Calculated properties

Crystal, Symmetry, Functional, Result
C₂H₃O₇PU, P2₁/c, r2SCAN+rVV10, number of electrons in occupied 2p states per C atom 2.5; centre of gravity of the occupied C 2p states with respect to the top of the valence band -4.47 eV; number of electrons in occupied 3p states per P atom 1.2; centre of gravity of the occupied P 3p states with respect to the top of the valence band -5.15 eV; number of electrons in occupied 2p states per O atom 4.6; centre of gravity of the occupied O 2p states with respect to the top of the valence band -2.76 eV
BaCuBiSb, P4/nmm, r2SCAN+rVV10, number of electrons in occupied 5p states per Ba atom 6.0; band center ε_5p − EF of occupied Ba states -13.42 eV; number of electrons in occupied 3d states per Cu atom 9.8; band center ε_3d − EF of occupied Cu states -3.01 eV; number of electrons in occupied 6s states per Bi atom 1.8; band center ε_6s − EF of occupied Bi states -10.36 eV
Zn₂InRuO₆, C2/c, r²SCAN, number of electrons in occupied 3d states per Zn atom 9.9; centre of gravity of the occupied Zn 3d states with respect to the top of the valence band -5.08 eV; number of electrons in occupied 5s states per In atom 0.5; centre of gravity of the occupied In 5s states with respect to the top of the valence band -5.48 eV; number of electrons in occupied 5p states per In atom 0.7; centre of gravity of the occupied In 5p states with respect to the top of the valence band -4.19 eV
BiMn2PtO8, Cmmm, r2SCAN+U, number of electrons in occupied 6s states per Bi atom 1.1; band center ε_6s − EF of occupied Bi states -10.12 eV; number of electrons in occupied 6p states per Bi atom 1.0; band center ε_6p − EF of occupied Bi states -5.85 eV; number of electrons in occupied 3d states per Mn atom 4.8; band center ε_3d − EF of occupied Mn states -4.73 eV
Rb3CmF8, I4/mmm, r²SCAN, number of electrons in occupied 4p states per Rb atom 6.0; centre of gravity of the occupied Rb 4p states with respect to the top of the valence band -6.95 eV; per-atom curium 6d orbital population (occupied states) 1.2; centre of the filled Cm 6d band with respect to the valence band maximum -2.70 eV; per-atom curium 5f orbital population (occupied states) 6.5; centre of the filled Cm 5f band with respect to the valence band maximum -2.04 eV
Ce₂PaO₆, P3̄m1, r²SCAN, number of electrons in occupied 5d states per Ce atom 1.3; band center ε_5d − EF of occupied Ce states -4.90 eV; number of electrons in occupied 4f states per Ce atom 1.0; band center ε_4f − EF of occupied Ce states -1.80 eV; number of electrons in occupied 6d states per Pa atom 1.5; band center ε_6d − EF of occupied Pa states -5.79 eV
Ca4GaN, Cmcm, r2SCAN+rVV10, number of electrons in occupied 4s states per Ga atom 1.6; band center ε_4s − EF of occupied Ga states -5.55 eV; number of electrons in occupied 4p states per Ga atom 3.6; band center ε_4p − EF of occupied Ga states -0.83 eV; number of electrons in occupied 2p states per N atom 4.9; band center ε_2p − EF of occupied N states -2.37 eV
Cu₆Zn₃As₄S₁₂, P1, r²SCAN, number of electrons in occupied 3d states per Cu atom 9.7; centre of gravity of the occupied Cu 3d states with respect to the top of the valence band -2.11 eV; number of electrons in occupied 3d states per Zn atom 10; centre of gravity of the occupied Zn 3d states with respect to the top of the valence band -7.63 eV; number of electrons in occupied 4s states per As atom 1.8; centre of gravity of the occupied As 4s states with respect to the top of the valence band -11.36 eV
TiPtAuAl, F4̄3m, r²SCAN, number of electrons in occupied 3d states per Ti atom 2.9; band center ε_3d − EF of occupied Ti states -2.45 eV; number of electrons in occupied 5d states per Pt atom 9.0; band center ε_5d − EF of occupied Pt states -3.90 eV; number of electrons in occupied 5d states per Au atom 9.6; band center ε_5d − EF of occupied Au states -5.65 eV
ErMn₂O₅, Pbam, r2SCAN+U, number of electrons in occupied 5d states per Er atom 1.1; centre of gravity of the occupied Er 5d states with respect to the top of the valence band -3.78 eV; number of electrons in occupied 3d states per Mn atom 4.8; centre of gravity of the occupied Mn 3d states with respect to the top of the valence band -3.90 eV; number of electrons in occupied 2p states per O atom 5.0; centre of gravity of the occupied O 2p states with respect to the top of the valence band -3.29 eV
Ni12B5As, Immm, r²SCAN, number of electrons in occupied 4p states per As atom 3.8; band center ε_4p − EF of occupied As states -5.95 eV
Hf₂ZrGa, P4/mmm, r²SCAN, number of electrons in occupied 4p states per Ga atom 2.5; band center ε_4p − EF of occupied Ga states -2.62 eV
SmNiZn, P-62m, r²SCAN, number of electrons in occupied 5d states per Sm atom 2.6; band center ε_5d − EF of occupied Sm states -2.19 eV; number of electrons in occupied 3d states per Ni atom 9.0; band center ε_3d − EF of occupied Ni states -1.79 eV; number of electrons in occupied 3d states per Zn atom 9.9; band center ε_3d − EF of occupied Zn states -7.22 eV
Y₆Pt₁₃Ga₄, Im3̄m, r²SCAN, number of electrons in occupied 4p states per Ga atom 2.3; band center ε_4p − EF of occupied Ga states -4.15 eV
Sr₄Ir₆O₁₉, I23, r²SCAN, number of electrons in occupied 5d states per Ir atom 6.4; band center ε_5d − EF of occupied Ir states -4.47 eV; number of electrons in occupied 2p states per O atom 4.9; band center ε_2p − EF of occupied O states -4.10 eV
C₁₆H₁₈N₂S₂, P2₁/c, r2SCAN+rVV10, number of electrons in occupied 2p states per C atom 2.9; centre of gravity of the occupied C 2p states with respect to the top of the valence band -4.66 eV; number of electrons in occupied 1s states per H atom 0.7; centre of gravity of the occupied H 1s states with respect to the top of the valence band -5.35 eV; number of electrons in occupied 2p states per N atom 3.6; centre of gravity of the occupied N 2p states with respect to the top of the valence band -3.02 eV
CePd₂P₂, I4/mmm, r²SCAN, number of electrons in occupied 5d states per Ce atom 2.2; band center ε_5d − EF of occupied Ce states -3.44 eV; number of electrons in occupied 4f states per Ce atom 1.2; band center ε_4f − EF of occupied Ce states -0.55 eV; number of electrons in occupied 4d states per Pd atom 9.2; band center ε_4d − EF of occupied Pd states -3.71 eV
Sc₅SbTe₅, C2/m, r2SCAN+rVV10, number of electrons in occupied 3d states per Sc atom 1.9; band center ε_3d − EF of occupied Sc states -3.01 eV; number of electrons in occupied 5s states per Sb atom 1.6; band center ε_5s − EF of occupied Sb states -10.12 eV; number of electrons in occupied 5p states per Sb atom 4.1; band center ε_5p − EF of occupied Sb states -3.17 eV
CsPaOBr₄, C2/m, r2SCAN+rVV10, number of electrons in occupied 2p states per O atom 4.4; centre of gravity of the occupied O 2p states with respect to the top of the valence band -3.10 eV; number of electrons in occupied 4p states per Br atom 5.3; centre of gravity of the occupied Br 4p states with respect to the top of the valence band -1.09 eV
LaPdSb₂, P4/nmm, r2SCAN+rVV10, number of electrons in occupied 5s states per Sb atom 1.6; band center ε_5s − EF of occupied Sb states -9.36 eV; number of electrons in occupied 5p states per Sb atom 3.4; band center ε_5p − EF of occupied Sb states -2.74 eV
MoO(P2O7), C2/m, r2SCAN+rVV10, number of electrons in occupied 4d states per Mo atom 3.4; centre of gravity of the occupied Mo 4d states with respect to the top of the valence band -4.93 eV; number of electrons in occupied 3p states per P atom 1.1; centre of gravity of the occupied P 3p states with respect to the top of the valence band -5.69 eV; number of electrons in occupied 2p states per O atom 4.9; centre of gravity of the occupied O 2p states with respect to the top of the valence band -3.23 eV
SrAg₃In₆, P2₁/m, r²SCAN, number of electrons in occupied 4d states per Ag atom 9.8; band center ε_4d − EF of occupied Ag states -5.16 eV; number of electrons in occupied 5s states per In atom 1.3; band center ε_5s − EF of occupied In states -5.36 eV; number of electrons in occupied 5p states per In atom 2.2; band center ε_5p − EF of occupied In states -3.02 eV
RbGeI₃, Pna2₁, r2SCAN+rVV10, number of electrons in occupied 4p states per Rb atom 6.0; centre of gravity of the occupied Rb 4p states with respect to the top of the valence band -10.85 eV; number of electrons in occupied 4s states per Ge atom 1.9; centre of gravity of the occupied Ge 4s states with respect to the top of the valence band -6.96 eV; number of electrons in occupied 4p states per Ge atom 2.0; number of electrons in occupied 5p states per I atom 5.3
AcNpO₄, C2/c, r2SCAN+U, number of electrons in occupied 5f states per Np atom 3.6; centre of gravity of the occupied Np 5f states with respect to the top of the valence band -1.81 eV; number of electrons in occupied 2p states per O atom 4.6; centre of gravity of the occupied O 2p states with respect to the top of the valence band -2.95 eV